Calculated properties

[PBEsol] Cd3GeS3Te in Amm2, under biaxial strain of -4.5% in the (001) plane, other dimensions fixed: direction-averaged hole mass mh (harmonic mean) = 0.419 m_0, mean biaxial stress (tension positive) = -5.969 GPa
[SevenNet-l3i5 (machine-learned potential)] Ni5Co3Si4 in P3m1 (remark: without LO-TO splitting): highest Γ-point phonon frequency = 432 cm^-1
[HISS] Al3Pu in R-3m (remark: not the ground state): net magnetization = 1.3 μB per atom
[HSE06] CdAg2GeSe2Te2 in Fmm2 (remark: doubtful: it includes the strain energy of another functional's geometry): heat of formation = -0.3 eV per atom